Computed values

At the LAK level, HfMoN2 (space group P-6m2) (at 4 GPa) shows a density of states within about 0.2 eV of the Fermi level of 0.347 states/eV per atom.
According to DFT-PBEsol, ordered Cs0.75Na0.25Te (space group Immm) (-1.6% uniaxial strain along [001]) has a volume of 46.8 Å³/atom.
At the r²SCAN+rVV10 level, NbTe4W (space group Cm) shows a volume of 26.3 Å³/atom.
According to AM05, hafnon (hafnium(IV) silicate) (+1% uniaxial strain along [001]) (remark: doubtful) has a mean electron effective mass of 2.83 m_e.